Calculated properties

Crystal; Space group; Method; Net moment [μB/atom]
K₂Hf₃O₆(O₂); P2₁/m; HSE06; 0.0
Ag₆Zn₃Si₅Te₁₂; R3; r2SCAN; 0.0
WMoTe4; Pmma; r2SCAN; 0.0
SrSc₂S₄ (strontium scandium sulfide); Pnma; HSE06; 0.0
Fe₃Co₉Si₄ (iron cobalt silicide); P6₃/mmc; r2SCAN; 0.9
CrTeSe; P3m1; r2SCAN+rVV10; 0.8
CaAgTiNbO6; R3; r2SCAN; 0.0
Cs₂K₂CuCdSnAs; Pmma; r2SCAN; 0.0